We ran ωB97X-D3(BJ) on an oxidative-addition intermediate in the homogeneous gas reaction between RuCl4 and N2H4 that produces Ru(NH2)2Cl4 (S = 0, new bonds formed and old bonds not yet broken) (remark: spin-contaminated) and found that its total Hirshfeld charge on the first reactant's atoms is -0.55 e.